First-principles data

crystal	symmetry	method	largest spin moment on one atom [μB]
SmTaO4 (samarium tantalate)	P2/c, No. 13	GGA-PBEsol	4.948
barium strontium iron oxide BaSrFe2O6	P4/mmm, No. 123	HSE	3.728